| compound | case | method | remark | parent bulk phase energy with the monoclinic (P21/c) bulk set to zero [meV per cation] |
|---|---|---|---|---|
| slab model of the antipolar orthorhombic Pbca ZrO2 (100) surface (free-standing, 3 cation layers) | indexing cell: 10.1 × 5.3 × 5.1 Å, adsorbates: none | PBEsol on r2SCAN+rVV10 geometries | not checked against measurements | 41.0 |
| a free-standing (011) film of 8 cation layers cut from polar orthorhombic (Pca21) HfO2 | polar axis c, 1×2 cell, with 1 × (OH⁻ added on the positive face and H⁺ added on the negative face) per 74 Å² cell | r2SCAN on r2SCAN+rVV10 geometries | not checked against measurements | 61.7 |
| a free-standing (111) film of 5 cation layers cut from polar orthorhombic (Pca21) Hf0.5Zr0.5O2 | polar axis c, Hf and Zr in alternate planes, with 1 HCl taken up on each face per 45 Å² cell | PBEsol on r2SCAN+rVV10 geometries | not checked against measurements | 55.2 |